r²SCAN gives Ca2Y4SO7 in #160 (remark: doubtful) a hole mass (harmonic mean over directions) of 1.575 m_e.
revTPSS predicts that MgAs2 in #98 has a hole mass (harmonic mean over directions) of 0.279 m_e.
GFN1-xTB (tight binding) predicts that PbSi5C6 in #115 (remark: doubtful) has a hole mass (harmonic mean over directions) of 1.037 m_e.
r²SCAN+D3(BJ)-ATM predicts that AgRhS2 in #164 has a hole mass (harmonic mean over directions) of 0.375 m_e.
r²SCAN gives CsAuTe3 in #15 a hole mass (harmonic mean over directions) of 0.564 m_e and a highest zone-centre vibration of the computed cell of 184.1 cm⁻¹.
r²SCAN+SOC gives Li2HgSiS2Se2 in #42 (remark: doubtful) a hole mass (harmonic mean over directions) of 0.992 m_e.
HSE12 gives SbInO3 in Pnma a hole mass (harmonic mean over directions) of 2.204 m_e.
GGA-PBEsol predicts that La3O4Br in #123 (remark: doubtful) has a hole mass (harmonic mean over directions) of 1.958 m_e.
r²SCAN predicts that Cs2NaAuO in P4/mmm (remark: doubtful) has a hole mass (harmonic mean over directions) of 1.308 m_e.
WC gives RbCsI2S6 in #6 (remark: doubtful) a hole mass (harmonic mean over directions) of 1.329 m_e.
GGA-PBEsol predicts that RbMg4P2As in P4/mmm has a hole mass (harmonic mean over directions) of 0.870 m_e, a shear modulus (Hill average) of 14.34 GPa, a Young's modulus (Hill average) of 36.93 GPa, an elastic constant C11 of 85.61 GPa and an elastic constant C12 of 13.46 GPa.
r²SCAN+rVV10 predicts that MgCd3S2Se2 in #6 has a hole mass (harmonic mean over directions) of 0.398 m_e.
r²SCAN+rVV10 predicts that SrSnSO6 in P312 has a hole mass (harmonic mean over directions) of 4.402 m_e.
r²SCAN predicts that CsNaMg2P2 in #99 has a hole mass (harmonic mean over directions) of 0.744 m_e.
TASK gives CaMg2S3 in #71 a hole mass (harmonic mean over directions) of 0.641 m_e.
BEEF-vdW predicts that AgCuAl2Se4 in I-42m has a hole mass (harmonic mean over directions) of 0.321 m_e, a shear modulus (Hill average) of 20.75 GPa, a Young's modulus (Hill average) of 55.30 GPa, an elastic constant C11 of 72.64 GPa and an elastic constant C12 of 48.89 GPa.
r²SCAN gives chalcopyrite zinc germanium nitride a hole mass (harmonic mean over directions) of 0.447 m_e.
r²SCAN+D3(BJ) predicts that Ti3S5O in #157 has a hole mass (harmonic mean over directions) of 0.415 m_e and a highest zone-centre vibration of the computed cell of 473.0 cm⁻¹.
GGA-PBEsol predicts that ScInN2 in #160 (remark: doubtful) has a hole mass (harmonic mean over directions) of 0.934 m_e.
TASK predicts that PtHgF6 in #148 (remark: doubtful) has a hole mass (harmonic mean over directions) of 3.093 m_e.
TM gives β-cobalt pyroarsenate (remark: doubtful) a hole mass (harmonic mean over directions) of 5.173 m_e.
r²SCAN+D3(BJ)-ATM predicts that Li2ZnGeS4 in #121 (remark: doubtful) has a hole mass (harmonic mean over directions) of 1.351 m_e.
r²SCAN+D3(BJ) predicts that ScBr2I in #12 has a hole mass (harmonic mean over directions) of 0.749 m_e.
GGA-PBEsol predicts that Li3InAg2At6 in #157 has a hole mass (harmonic mean over directions) of 1.649 m_e.
HSE gives Sr2CaO2ClBr in I4mm (remark: doubtful) a hole mass (harmonic mean over directions) of 0.985 m_e.
TASK gives CuIn4AlS8 in #111 (remark: doubtful) a hole mass (harmonic mean over directions) of 3.213 m_e.
GGA-PBEsol gives KCsLiVTe4 in #82 a hole mass (harmonic mean over directions) of 2.060 m_e, an elastic constant C11 of 29.79 GPa, an elastic constant C12 of 11.08 GPa, an elastic constant C13 of 7.81 GPa and an elastic constant C33 of 17.84 GPa.
r²SCAN+D3(BJ)-ATM predicts that Sc2AsPO6 in #160 has a hole mass (harmonic mean over directions) of 4.582 m_e, a highest zone-centre vibration of the computed cell of 854.7 cm⁻¹ and an energy of mixing from ScAsO3 and ScPO3 in the R3m structure of 4.145 meV/atom.
r²SCAN predicts that Ca2SeH2 in #139 (remark: doubtful) has a hole mass (harmonic mean over directions) of 0.725 m_e.
optPBE-vdW gives VNO2F6 in #65 (remark: doubtful) a hole mass (harmonic mean over directions) of 5.954 m_e.
WC gives Ca4AsS2Cl in #139 a hole mass (harmonic mean over directions) of 0.479 m_e.
PBEsol+U predicts that Mg3Se2Te in #44 has a hole mass (harmonic mean over directions) of 0.723 m_e.